DFT results

Formula & Symmetry & Theory & Remark & Result \\
\hline
Gd2H4S & R-3m & Boltzmann equation in the hybrid HSE06 & without scattering by spins & max-to-min anisotropy ratio of the phonon thermal conductivity at 300 K from HSE06 BTE calculations 1.41; lowest principal lattice thermal conductivity κ_lat at T = 300 K with the HSE06 hybrid functional 12.52 W/(m·K); direction-averaged lattice thermal conductivity κ_lat at 300 K from the HSE06 phonon BTE 15.94 W/(m·K) \\
calcium manganese fluoride CaMn2F10 & C2 & HSE & - & computed Eg 4.0 eV \\
CuPt-ordered InGaP2 & - & G₀W₀@r2SCAN (with r2SCAN's spin-orbit coupling added) & - & computed ΔEg (direct minus fundamental, SOC-corrected G0W0) 0.00 eV \\
(112) tetravanadium heptoxide surface & P-1 & r²SCAN & - & surface energy σ 1.1 J m-2 \\